DFT-r2SCAN gives a 2D form of In1 Te1 a valence band maximum below the vacuum level of 5.24 eV. DFT-HSE06 predicts that a 2D form of Br2 Fe1 Ga1 O2 (keeping the FeGaO2Cl2 lattice) (remark: doubtful) has a valence band maximum below the vacuum level of 7.31 eV. DFT-HSE06 gives a 2D form of S2 W1 (biaxial strain ε∥ = +4.8%) a valence band maximum below the vacuum level of 5.85 eV. DFT (LDA) predicts that a 2D form of Ge1 Sb2 Se1 Te3 (uniaxial strain εyy = +3.6%, y in-plane and ⊥ shortest lattice vector) (remark: doubtful) has a valence band maximum below the vacuum level of 5.78 eV. DFT-HSE06 predicts that a 2D form of Pt1 Se2 (biaxial strain ε∥ = +1.2%) (remark: doubtful: the k-points may have missed a band edge, or a crossing of bands) has a valence band maximum below the vacuum level of 6.28 eV. PBE+U predicts that a 2D form of Mo1 O2 has a valence band maximum below the vacuum level of 6.67 eV. DFT-r2SCAN predicts that a 2D form of Ge1 Se2 (biaxial strain ε∥ = +3.2%) has a valence band maximum below the vacuum level of 6.26 eV. DFT-PBE gives a 2D form of Hf1 S6 Ti1 (biaxial strain ε∥ = -2%) (remark: doubtful) a valence band maximum below the vacuum level of 5.51 eV. DFT-HSE06 gives a 2D form of Al1 N1 (biaxial strain ε∥ = +0.8%) a valence band maximum below the vacuum level of 6.12 eV. DFT-PBEsol gives a sheet of Sb2S3 (+4.8% uniaxial strain along a shortest lattice vector) a valence band maximum below the vacuum level of 5.79 eV. PBEsol+D3 gives a 2D form of Ag1 B1 P2 S6 (biaxial strain ε∥ = -0.75%) (remark: doubtful: it relaxed to a cell whose proportions differ from the given one's by over 8%) a valence band maximum below the vacuum level of 5.34 eV. DFT-PBEsol gives a sheet of VReS4 (+1% biaxial strain in its plane) a valence band maximum below the vacuum level of 5.69 eV.